Calculated properties

At the r2SCAN+rVV10 level, Ca2S in R-3m shows a heat of formation of -1.60 eV atom⁻¹.
At the DFT-r2SCAN level, PdZn2O4 in P4122 shows a theoretical Eg (direct) of 1.72 eV.
At the DFT-HSE06 level, NpCa2Rb2O6 in C2/m shows a theoretical energy gap of 4.30 eV.
At the DFT-r2SCAN level, CoMnB2 in Pmc21 shows an unscreened plasma energy of the conduction electrons of 3.05 eV, a lowest unscreened intraband plasma energy over electric-field directions of 2.77 eV, a ħω of the lowest plasmon of 10.41 eV, a localized surface plasmon resonance quality factor −ε1/ε2 at 633 nm of 0.00, a solar absorptance of an opaque sample of 43 % and a T_vis of a 10 nm film of 21 %.